vdW-DF-C09 gives TiSn in P63/mmc (on the lattice of TiGe) a density of states within about 0.2 eV of the Fermi level of 0.683 states/eV per atom and a mean Fermi velocity of 2.822 10⁵ m/s. MGGAC gives AlBP$_{2}$ in #31 a theoretical smallest direct gap of 1.362 eV.